Calculated properties

At the PBE0-D3(BJ) level, gaseous HfCl4(OMe2) shows a shortest Hf-Cl bond length (center to ligand) of 2.324 Å, a maximum Hf-Cl distance between the central atom and its ligands of 2.348 Å, a Hf-O bond length (central atom to ligand) of 2.354 Å, an intrinsic atomic orbital charge on the central Hf of 1.24 e and a Bader charge of the central Hf atom of 2.49 e.
According to PBE0-D3(BJ), gaseous HfCl3(NEt2) has a shortest Hf-Cl bond length (center to ligand) of 2.324 Å, a maximum Hf-Cl distance between the central atom and its ligands of 2.337 Å, a Hf-N bond length (central atom to ligand) of 1.965 Å, an intrinsic atomic orbital charge on the central Hf of 1.25 e and a Bader charge of the central Hf atom of 2.42 e.